First-principles data

optB86b-vdW gives a bilayer of ZrSSe (S-Zr-Se from the bottom) in AbC BaC stacking (site order: bottom to top, uppercase = anion) (remark: not checked against measurements; sensitive to the choice of valence shells) an energy relative to AbC AcB stacking of -3.58 meV per unit cell and an interlayer spacing between the facing atomic planes of 3.042 Å.